DFT results

Q: What does GGA-PBE give for Ir4PdPtNi2Si8 (Cm, monoclinic)?
A: The volume per atom is 14.2 Å^3/atom.

Q: What does GGA-PBE give for Al_Sn (next to 2 Si and 2 Sn) in ordered Sn0.4Ge0.3Si0.3 (Imm2, orthorhombic) (Al doping level: 12.5%)?
A: The lattice constant a is 4.157 Å, the lattice parameter b is 4.237 Å, the unit-cell parameter c is 30.50 Å, the ⟨d⟩ from the doped site to its 4 NNs is 2.591 Å and the change in average atomic volume is -2.189 %.

Task: estimate the GGA-PBE result for a neutral O vacancy (next to 1 Nb and 1 Ti) in Sr2NbTiO6 (P4/mmm) (30-atom cell, from the pure elements) (remark: doubtful: it includes the strain energy of another functional's geometry).
Answer: defect formation energy 6.02 eV

Task: estimate the r²SCAN result for a (1 1 0)-oriented surface of cubic InP (F-43m, cubic) (4.2 Å thick layer) (remark: doubtful: it includes the strain energy of another functional's geometry).
Answer: surface formation energy 0.58 J/m^2
Experimentally, it has a surface energy of 0.86 J/m² (single crystal, (110) face, indentation bend fracture).

Q: What does MACE-MPA-0 (machine-learned potential) give for a (1 0 0)-oriented surface of LaScTe (P4/nmm, tetragonal) (6.7 Å thick layer)?
A: The surface formation energy is 0.73 J/m^2.

Q: What does GGA-PBE give for Hf3VSi4Ge4 (C222, orthorhombic) (remark: doubtful: it includes the strain energy of another functional's geometry)?
A: The E_mix (ref. VSiGe and HfSiGe, both F222) is 23.54 meV/atom.

Q: What does GGA-PBE give for Nb substituting for Ti in rutile TiO2 (P42/mnm) (1 in 8) (remark: doubtful)?
A: The total spin moment per cell is 0.336 μB and the max. atomic spin moment ms is 0.055 μB.

Task: estimate the r2SCAN+D3(BJ) result for an atomically thin sheet of HfZr2TiSe8 (P2/m, monoclinic) (2-layer).
Answer: mean nearest-neighbour distance 2.627 Å, z_max − z_min of the atomic positions 9.345 Å and average layer spacing d_avg 6.163 Å

Task: estimate the HSE result for a (1 0 0)-oriented surface of In4GaPAs4 (I-4m2, tetragonal) (4.2 Å thick layer).
Answer: calculated direct band gap 1.946 eV

Task: estimate the PET-OMAD-S (machine-learned potential) result for ordered Sb2Se1.5Te1.5 (P-1, triclinic) (remark: without LO-TO splitting).
Answer: highest phonon wavenumber at q = 0 (without LO–TO splitting) 179 cm^-1

Q: What does DFT-LDA give for F substituting for O (next to 2 Si) in TiSi2O6 (C222) (16.7% F)?
A: The lattice constant a is 4.321 Å, the lattice parameter b is 9.873 Å, the unit-cell parameter c is 6.296 Å, the ⟨d⟩ from the doped site to its 2 NNs is 1.743 Å and the change in average atomic volume is -2.833 %.

Q: What does r²SCAN give for the (010) surface of YPb2TaO6 (Amm2) (9.3 Å film) (remark: doubtful: it includes the strain energy of another functional's geometry)?
A: The surface formation energy is 0.88 J/m^2.

Q: What does GGA-PBEsol give for Janus PtSSe (remark: doubtful)?
A: The electronic DOS in a window of about ±0.2 eV centered on the Fermi energy is 0.173 states/eV per atom.

Q: What does PBE+D3(BJ) give for a sheet of TiSn2Se6 (C2/m) (1 layer)?
A: The E_vac − EF is 5.61 eV.

Task: estimate the GGA-PBEsol result for a (1 0 0)-oriented surface of rutile-type SiO2 (4.2 Å thick layer).
Answer: electron affinity (EA) 4.35 eV
Measurements on SiO2 (amorphous) find an electron affinity of 0.9 eV (298 K).

Task: estimate the PBE+D3(BJ) result for an atomically thin sheet of BiSbSe2Te (R3m, rhombohedral) (1L).
Answer: mean nearest-neighbour distance 2.899 Å, z_max − z_min of the atomic positions 7.254 Å and lattice constant a 4.142 Å

Q: What does optB88-vdW give for a (0 1 0)-oriented surface of ordered TiSi0.5Ge0.5 (P-6m2, hexagonal) (3.5 Å thick layer) (remark: doubtful: it includes the strain energy of another functional's geometry)?
A: The surface formation energy is 1.59 J/m^2.

Task: estimate the r²SCAN result for the (100) surface of Ga5P4As (Imm2) (3.9 Å film).
Answer: electron affinity (EA) 3.63 eV

Task: estimate the WC result for a (1 1 0)-oriented surface of TiHfCN (P4/mmm, tetragonal) (8.9 Å thick layer) (remark: doubtful: it includes the strain energy of another functional's geometry).
Answer: surface formation energy 1.68 J/m^2

Task: estimate the PBE+D3(BJ) result for a (11-20)-oriented surface of BeZnSTe (R3m, rhombohedral) (3.9 Å thick layer).
Answer: VBM depth below vacuum 5.87 eV

Q: What does MACE-MPA-0 (machine-learned potential) give for VTaC2 (R-3m, rhombohedral)?
A: The volume per atom is 10.1 Å^3/atom.

Q: What does GGA-PBEsol give for ZrO2 (P42/nmc)?
A: The lattice constant a is 3.585 Å and the unit-cell parameter c is 5.178 Å.
When ZrO2 (P42/nmc) is measured, a = 5.11 Å (tetragonal, face-centred fluorite-type cell).

Q: What does vdW-DF-cx give for Pb_Mo in ordered W0.5Mo0.5Si2 (Fddd, orthorhombic) (on 1 of 4 sublattice sites)?
A: The electronic DOS in a window of about ±0.4 eV centered on the Fermi energy is 0.333 states/eV per atom.

Q: What does r2SCAN+rVV10 give for alpha-WB?
A: The electronic DOS in a window of about ±0.4 eV centered on the Fermi energy is 0.294 states/eV per atom.